At the rev-vdW-DF2 on r2SCAN+rVV10 geometries level, the reaction Ga-O + HF → Ga-F + H-O of one molecule with one Ga-O bond in amorphous phase of Ga₂O₃ (for cleavage of one 1.84 Å bond selected for a low transition-state energy, where the attacked Ga has 4 O neighbors and the departing O has 3 Ga neighbors, with angles of 94° and 118° to the bond at that O) (remark: the same calculation in r2SCAN+rVV10 missed its lab check on reaction energies; a learned potential made the glass; other bonds change too; the search is unsure in glasses with a metal; the attacked bond doesn't fully break) shows a ΔE_r with respect to the isolated gas molecule and the empty glass host (exothermic if < 0) of -0.70 eV.

According to RPBE//rev-vdW-DF2, the surface dissociation step CHN(CH)CH₂CHN* + * → CHN(CH)CHCHN* + H* on Co/Si-terminated CoSi₂(110) (remark: not checked against measurements) has a reaction energy with each species adsorbed separately of 0.02 eV.

At the RPBE//r2SCAN+rVV10 level, the reaction SbH* → Sb* + H* (decomposition of an adsorbed fragment; the group's H moves to a surface Ge atom that is bonded to its site) bridging neighbouring atoms of two dimers in one row (Ge and Ge) on Ge-capped Si(001)-(2×1) surface, otherwise clean (cell area 2.36 nm²) (remark: not checked against measurements; a state with two lone dangling bonds may have a lower, spin-polarized form) shows a reaction energy (E_products − E_reactants) of -0.24 eV.

According to r2SCAN+rVV10, the etch step H2O2(g) → H2O (near the surface, with no covalent bond to it) + O (on the site's neighbour Si and a further Si), with the surface's Si-Si and As-Si parted (the first reaction of H2O2 near the Si-Si back bond of (*Si)2(*SiH)SiH; doped with As; As in place of a subsurface Si, two bonds from the site) on Si(100)-(2×1):H with one H per dimer atom (cell area 1.18 nm²) (remark: not checked against measurements; a state is metallic, and so sensitive to the k-mesh; for very heavy doping, and the dopant's effect is uncertain by about 0.1 eV) has a reaction energy ΔE_r (product relative to isolated reactants) of -4.09 eV.

At the HSE06-D3(BJ)//r2SCAN+rVV10 level, the reaction O-H* + O-WF5* → (O)2WF4* + HF (later ligand exchange; following O-H* + WF6 → O-WF5* + HF; the grafted W is bonded to two O of the surface) on hydroxylated monoclinic HfO₂(1̄11), with 2.3 terminal OH and 2.3 bridging OH per nm² (cell area 1.31 nm²) (remark: not checked against measurements) shows a reaction energy to the separated products of 1.91 eV, a reaction energy with the products still adsorbed of 1.28 eV and an energy change on desorption of the product molecule (adsorbed → gas) of 0.63 eV.

At the r2SCAN+rVV10 level, the reaction Si-Si + HBr → Si-Br + H-Si of one molecule with one Si-Si bond in non-crystalline SiC hydrogenated to 42 at.% H (cell formula Si₄₀C₄₄H₆₀) (one typical site, d(Si–Si) = 2.39 Å, attacked Si coordination 1 H + 2 C + 1 Si, leaving Si coordination 2 C + 2 Si, angles to the bond at the leaving atom 95°, 115°, 130°) (remark: this method missed its lab check on reaction energies; the glass is a bond-switching model) shows a ΔE_r with respect to the isolated gas molecule and the empty glass host (exothermic if < 0) of 1.17 eV.

At the rev-vdW-DF2 on r2SCAN+rVV10 geometries level, the reaction Y-O + HBr → Y-Br + H-O of one molecule with one Y-O bond in amorphous phase of Y₂O₃ (one typical reaction site, bond length 2.2 Å, first shell of the attacked Y: 6 O, of the leaving O: 4 Y at 104°, 106° and 134° to the bond) (remark: the same calculation in r2SCAN+rVV10 missed its lab check on reaction energies; a learned potential made the glass; other bonds change too; the search is unsure in glasses with a metal; the molecule falls apart with no barrier; the attacked bond doesn't fully break) shows a ΔE_r with respect to the isolated gas molecule and the empty glass host (exothermic if < 0) of 0.23 eV.

At the RPBE//rev-vdW-DF2 level, the splitting of surface-bound SiFI₂ into surface-bound SiI₂ and one fluorine adatom on the molybdenum/silicon-terminated (110) face of tetragonal MoSi₂ (remark: not checked against measurements) shows a reaction energy with each species adsorbed separately of 0.78 eV.

At the r2SCAN+rVV10 level, the reaction Ge-Se + HCl → Ge-Cl + H-Se of one molecule with one Ge-Se bond in amorphous phase of GeSe (attack on Ge bonded to 2 Se and 1 Ge at one representative 2.43 Å bond, leaving Se bonded to 2 Ge, 104° bond angle at that Se) (remark: this method missed its lab check on reaction energies; a learned potential made the glass; the attacked bond doesn't fully break) shows a ΔE_r with respect to the isolated gas molecule and the empty glass host (exothermic if < 0) of 0.59 eV.

According to PBE0-D3(BJ) on r2SCAN+rVV10 geometries, the reaction S-S + HBr → S-Br + H-S of one molecule with one S-S bond in amorphous phase of GeS₂ (one 2.06 Å bond taken as representative, with the attacked S bonded to 1 S and 1 Ge and the leaving S bonded to 1 S and 1 Ge at an angle of 102° to the bond) (remark: the same calculation in r2SCAN+rVV10 missed its lab check on reaction energies; a learned potential made the glass) has a ΔE_r with respect to the isolated gas molecule and the empty glass host (exothermic if < 0) of 0.29 eV.

At the r2SCAN+rVV10//rev-vdW-DF2 level, the reaction AlCl* + H* → Al* + HCl* on Al-terminated D023-ZrAl3(110) (remark: this method puts whole depositions too far uphill) shows a reaction energy with each species adsorbed separately of 1.69 eV.

At the RPBE//r2SCAN+rVV10 level, the reaction SiCl3* → SiCl2* + Cl* (decomposition of an adsorbed fragment; the group's Cl moves to a surface Ge atom that is two bonds from its site, and its Si atom bonds to a surface Ge atom that is two bonds from its site) at the two atoms of one dimer (Ge-SiCl3 and Ge-Cl) on Ge(001)-(2×1) with no spectator adsorbates around the reaction site (2.56 nm² supercell) (remark: not checked against measurements) shows a reaction energy to the product at the most stable site found of 0.16 eV.